Calculated properties

BaPdP (barium palladium phosphide) (P6₃/mmc, #194) by PBEsol -> formation energy -0.99 eV/atom
Mo3Ni2 (C2/m) by r2SCAN -> formation energy 0.01 eV/atom
B₂PN (I4̄2d, #122) by LDA -> formation energy -0.62 eV/atom
Ti-Pt-Al compound TiPtAl₅ (P4/mmm, #123) by BLYP (remark: doubtful: it includes the strain energy of another functional's geometry) -> formation energy -0.56 eV/atom
Hg3Se2Te (P3m1) by PET-OMAD-S (machine-learned potential) -> formation energy -0.17 eV/atom
LiBa₂RuO₆ (lithium barium ruthenium oxide) (Fm3̄m, #225) by PBEsol -> formation energy -2.00 eV/atom
germanium(IV) oxide (C2/c, #15) by MACE-MPA-0 (machine-learned potential) -> formation energy -1.78 eV/atom [experiment: GeO2 (phase not stated): formation enthalpy = -128.6 kcal/mol (298 K)]
V₃S₂ (vanadium sulfide) (I4/mmm, #139) by rev-vdW-DF2 -> formation energy -0.84 eV/atom